Ga2HgTe2 [R-3m], (0001) slab | r2SCAN+rVV10 | semi-local DFT electron affinity (EA) 4.31 eV | ionization potential (semilocal DFT) 4.69 eV
AlC4Sc3 [Immm] | r2SCAN | magnetization M 0.00 μB/atom
VAu4 [I4/m] | r2SCAN | elongation of the crystal's equilibrium form 1.024 | flatness of the minimum-surface-energy crystal shape 1 | ⟨γ⟩_Wulff 1.13 J m⁻² | 5 nm particle formation energy 0.065 eV atom⁻¹ | sphericity of the Wulff shape 0.93
ordered MgSn0.4375Ge0.5Si0.0625P2 [I-4], (103) slab | r2SCAN (remark: may be polar) | γ_surf 0.91 J m⁻²
strontium metavanadate [Pnma], neutral vacancy on the vanadium sublattice | r2SCAN+U | vacancy-induced Δμ_tot 1 μ_B
CuHfSi2 [P4/nmm] | r2SCAN | shear elastic modulus 94 GPa | Young's modulus 231 GPa
BeCuGaSe3 [Cm], element: H | HSE06+D3 | mean hydrogen binding energy at interstitial sites -0.75 eV | volume increase of the H-filled structure relative to the unfilled host 10.0 % | computed E_g (H-filled) 2.25 eV
SrFe2Sb2O8 [P21/c] | harmonic phonons (r2SCAN+U, with PBEsol+U's Born charges) | lowest ω_opt(Γ) (r2SCAN+U, < 0 if imaginary) -26 cm^-1 | highest zone-centre mode frequency from r²SCAN+U, neglecting LO–TO splitting 802 cm^-1 | lowest phonon frequency at cell-doubling wave vectors (r2SCAN+U, negative if imaginary) -33 cm^-1 | lowest phonon frequency ω_min in r2SCAN+U (negative if imaginary, otherwise set to 0) -33 cm^-1 | highest r2SCAN+U phonon frequency 804 cm^-1